Simulation summary

1. Na2Sr2NI3 in R-3m: r2SCAN computed bandgap energy 2.21 eV
2. Ta3O4 in P-31m: HSE06 computed bandgap energy 1.59 eV
3. PdTeSe4 in P-1: HSE06 computed bandgap energy 0.18 eV
4. NiPtS2 in P42/m: HSE06 computed bandgap energy 1.02 eV
5. AgAs2O6 in C2/m: HSE06 computed bandgap energy 2.07 eV
6. VBe12 in I4/mmm: PBE computed bandgap energy 0.00 eV [experiment: band gap = 0 eV (a metal, no gap)]
7. Zr5Si3B in P63/mcm: r2SCAN computed bandgap energy 0.00 eV
8. KMn2O5 in P-1: PBE computed bandgap energy 0.00 eV
9. RbTlSe2 in I-4m2: HSEsol computed bandgap energy 1.09 eV
10. Sc2Be2C2S in R-3m: HSE06 computed bandgap energy 1.10 eV
11. Ag2PdBr6 in Pnnm: HSEsol computed bandgap energy 1.12 eV
12. NbVCN in R3m: r2SCAN computed bandgap energy 0.00 eV
13. Hg2FeWO6 in P-1: r2SCAN+U computed bandgap energy 2.38 eV
14. Th2CN in R-3m: r2SCAN computed bandgap energy 0.00 eV
15. Rb2Tl5Br7 in Immm: r2SCAN+rVV10 computed bandgap energy 2.90 eV
16. Hf2Sn2Se5S in Pmn21: HSE06+D3 computed bandgap energy 1.09 eV